{"compound": "K3Hg2SbO6", "space_group": "C2/m, monoclinic", "method": "HSE06 hybrid DFT", "calculated minimum vertical gap between the valence and conduction bands [eV]": 3.10, "calculated band gap with SOC [eV]": 2.74, "calculated Eg^dir (with SOC) [eV]": 3.10}
{"compound": "C4S6", "space_group": "P2_1/c, monoclinic", "method": "HSE06 hybrid DFT", "calculated minimum vertical gap between the valence and conduction bands [eV]": 2.36, "calculated band gap with SOC [eV]": 2.33}
{"compound": "C10H8O4", "space_group": "P-1, triclinic", "method": "HSE06 hybrid DFT", "calculated minimum vertical gap between the valence and conduction bands [eV]": 2.73, "calculated band gap with SOC [eV]": 2.73}
{"compound": "NaGaCl2F2", "space_group": "Cmcm, orthorhombic", "method": "HSE06 hybrid DFT", "calculated minimum vertical gap between the valence and conduction bands [eV]": 5.66, "calculated band gap with SOC [eV]": 5.66}
{"compound": "HgS", "space_group": "I-43m", "method": "HSE06 hybrid DFT", "calculated minimum vertical gap between the valence and conduction bands [eV]": 1.18, "calculated band gap with SOC [eV]": 1.04, "calculated Eg^dir (with SOC) [eV]": 1.16, "observed": "HgS (P3121): band gap = 2.1 eV (red form); HgS (red HgS, P3121): band gap = 2.1 eV"}
{"compound": "NiZrSnS3", "space_group": "Cmcm, orthorhombic", "method": "HSE06 hybrid DFT", "calculated minimum vertical gap between the valence and conduction bands [eV]": 0.32, "calculated band gap with SOC [eV]": 0.31, "calculated Eg^dir (with SOC) [eV]": 0.32}
{"compound": "C17H11N3", "space_group": "P-1", "method": "HSE06 hybrid DFT", "calculated minimum vertical gap between the valence and conduction bands [eV]": 3.04, "calculated band gap with SOC [eV]": 2.99}
{"compound": "KAlF4", "space_group": "P2_1/m, monoclinic", "method": "HSE06 hybrid DFT", "calculated minimum vertical gap between the valence and conduction bands [eV]": 9.42, "calculated band gap with SOC [eV]": 9.42}
{"compound": "C7H7BrN2O", "space_group": "P-1", "method": "r²SCAN+rVV10", "calculated minimum vertical gap between the valence and conduction bands [eV]": 2.67}
{"compound": "Tl2AgF8", "space_group": "C2/m", "method": "HSE06 hybrid DFT", "calculated minimum vertical gap between the valence and conduction bands [eV]": 2.79, "calculated band gap with SOC [eV]": 2.55}
{"compound": "FrNaHgSe2", "space_group": "Cmme", "method": "HSE06 hybrid DFT", "calculated minimum vertical gap between the valence and conduction bands [eV]": 2.90, "calculated band gap with SOC [eV]": 2.71, "calculated Eg^dir (with SOC) [eV]": 2.85}
{"compound": "Na2ScPuS4", "space_group": "P2/m, monoclinic", "method": "HSE06 hybrid DFT", "calculated minimum vertical gap between the valence and conduction bands [eV]": 2.21}
{"compound": "CeSc2WO8", "space_group": "Cmmm, orthorhombic", "method": "HSE06 hybrid DFT", "calculated minimum vertical gap between the valence and conduction bands [eV]": 3.63, "calculated band gap with SOC [eV]": 3.56, "calculated Eg^dir (with SOC) [eV]": 3.56}
{"compound": "CuMgTi(PO4)3", "space_group": "R3c, rhombohedral", "method": "HSE06 hybrid DFT", "calculated minimum vertical gap between the valence and conduction bands [eV]": 2.42}
{"compound": "BiFePaO5", "space_group": "C2/c, monoclinic", "method": "HSE06 hybrid DFT", "calculated minimum vertical gap between the valence and conduction bands [eV]": 2.49, "calculated band gap with SOC [eV]": 2.04}
{"compound": "Ag2Cr2O7", "space_group": "C2/m, monoclinic", "method": "r2SCAN meta-GGA", "calculated minimum vertical gap between the valence and conduction bands [eV]": 1.25}